When Ni21Ge2B6 (space group Fm-3m) is calculated with r²SCAN, the mass per unit volume is 8.59 g/cm3, the energy relative to competing phases is -5 meV atom⁻¹, the cohesive energy is 5.16 eV per atom and the D(EF) is 0.56 per eV per atom.

When rhombohedral Y4N3 (space group R-3m, No. 166) is calculated with vdW-DF-cx, the formation energy per atom is -1.66 eV per atom.